First-principles data

SnGa3Pt4Ba2 [P-4m2, no. 115] / DFT-r2SCAN / absorption of a small sphere in water (400 to 700 nm) 27 μm²/μm³ / absorption of a small sphere in water (700 to 1350 nm) 5.1 μm²/μm³
Ni4LaGe2 [R-3m, no. 166] / DFT-r2SCAN / absorption of a small sphere in water (400 to 700 nm) 21 μm²/μm³ / absorption of a small sphere in water (700 to 1350 nm) 5.8 μm²/μm³
Co3MnTi2 [Cmmm, no. 65] / DFT-r2SCAN / absorption of a small sphere in water (400 to 700 nm) 7.4 μm²/μm³ / absorption of a small sphere in water (700 to 1350 nm) 4.0 μm²/μm³
AgPd9Sc2 [P4/mmm, no. 123] / DFT-r2SCAN / absorption of a small sphere in water (400 to 700 nm) 13 μm²/μm³ / absorption of a small sphere in water (700 to 1350 nm) 6.6 μm²/μm³